Calculated properties

CuIr2Rh6 [C2/m] / r²SCAN / Drude plasma frequency: 4.31 eV / root-mean-square Fermi velocity: 2.80 ×10⁵ m/s / figure of merit ρ0λ: 8.26 ×10⁻¹⁶ Ω m² / min. plasma freq.: 4.15 eV / highest plasma frequency ωp in any direction: 4.56 eV / resistivity × MFP along the best axis: 7.67 ×10⁻¹⁶ Ω m²
ZrSnSb [P4/nmm] / r²SCAN / Im ε_inter at ħω = 3 eV: 22 / Im ε_inter at ħω = 5 eV: 12
CuCr2O7·2H2O [P21/c] / r2SCAN+U+rVV10 / average Bader charge of Cu: 1.36 e / average Bader charge of Cr: 2.20 e / average Bader charge of O: -0.93 e / average Bader charge of H: 0.65 e
AlCr4Hf [F-43m] / r²SCAN / formation energy from the elements: 0.1 eV per atom
CuGeSe3 [P21/m] / r2SCAN+rVV10 / Cu 3d contribution to N(EF) in states per eV per Cu atom: 0.33 / Ge 4s contribution to N(EF) in states per eV per Ge atom: 0.021 / Ge 4p contribution to N(EF) in states per eV per Ge atom: 0.040 / Se 4p contribution to N(EF) in states per eV per Se atom: 0.29
Ta2OCl8 [C2/m] / r2SCAN+rVV10 / effective mass mn* for electrons 10° away from [101]: 1.7 mₑ / effective mass mn* for electrons 5° away from [10−1]: 12 mₑ / electron effective mass me* along the b direction: 22 mₑ
NpPb2Tl2O6 [C2/m] / r2SCAN+U / computed direct band gap: 2.19 eV / computed Eg (with SOC): 1.93 eV
Zn3Ti12Sb [Pmmm] / r²SCAN / formation energy from the elements: -0.2 eV per atom
Mg2GaSn [P4/mmm] / r²SCAN / DOS(EF): 0.35 per eV per atom
AgPt2Ca3 [Cmmm] / r²SCAN / DOS(EF): 0.28 per eV per atom
C11H9CuIN3O [P-1] / r2SCAN+rVV10 / elastic stiffness constant C45: -1.6 GPa / elastic stiffness constant C46: 0.5 GPa / elastic stiffness constant C56: -3.0 GPa
AuNa5Cl4 [I4/mmm] / r2SCAN+rVV10 / computed minimum vertical band gap in the presence of SOC: 2.83 eV
beta-MgCl2 [P-3m1] / r2SCAN+rVV10 shifted to the HSE06 gap / refractive index at 589 nm (E ⊥ c): 1.74 / real part of the refractive index for E ∥ c at 589 nm: 1.71 [lab value: MgCl2 (chloromagnesite, R-3m): refractive index 1.59 (at 589 nm, along c); MgCl2 (hexagonal, R-3m): refractive index 1.675 (at 589 nm, in the basal plane, 298 K)]
CsTlS2H2 [I4/m] / r2SCAN+rVV10 shifted to the HSE06 gap / threshold energy for direct absorption of 1 per micrometer: 2.99 eV / computed offset of the absorption onset above the band gap: 0.17 eV / threshold energy for direct absorption of 10 per micrometer: 3.73 eV / direct absorption coefficient at 589 nm: 0.00 per μm / maximum theoretical PV efficiency for a 0.5-micrometer-thick absorber (direct absorption only): 4.7 %
Bi2SnFr2 [Ibam] / r2SCAN+rVV10 / mean atoms-in-molecules (AIM) basin volume for Fr: 50.9 Å3 / mean atoms-in-molecules (AIM) basin volume for Sn: 29.3 Å3 / mean atoms-in-molecules (AIM) basin volume for Bi: 58.9 Å3
ordered MgHf0.5Zr0.5 [P4mm] / r²SCAN / bulk modulus B0: 61 GPa
C22H10Br2F4 [P-1] / r2SCAN+rVV10 / elastic stiffness constant C45: 1.1 GPa / elastic stiffness constant C46: 1.0 GPa / elastic stiffness constant C56: 0.3 GPa
ordered Ba0.5Sr0.5O [R-3m] / r²SCAN / bulk modulus B0: 83 GPa
NaPuH2Br8 [P-1] / r2SCAN+rVV10 / band center ε_4p − E_VBM of occupied Br states: -1.31 eV
InZn16Y2 [R3m] / r²SCAN / Im ε_inter at ħω = 3 eV: 22 / Im ε_inter at ħω = 5 eV: 4.9
KTmS2 [R-3m] / r²SCAN / energy offset between the first and second valence bands: 0.00 eV
Ti6MnFe5 [Cmmm] / r²SCAN / average Bader charge of Ti: 1.28 e / average Bader charge of Mn: -1.06 e / average Bader charge of Fe: -1.32 e
AlZnMg [P-62m] / r²SCAN / formation energy from the elements: -0.1 eV per atom
AuNbHf [P4/nmm] / r²SCAN / bulk modulus B0: 158 GPa